formula; space group; case; theory; electron affinity (EA) [eV]
InSb; -; (110)-oriented film, about 11 Å thick; DFT (PBEsol); 4.00
ferroelectric NaNO2; -; (110) facet, 14.8 Å film; PBE+D3(BJ); 3.31
wurtzite CuCl; P63mc; (10-10) surface, 9.9 Å film; LDA+U; 4.71
ordered PbSe0.6Te0.4; C2/m; (100) facet, 12.7 Å film; DFT (PBE); 3.81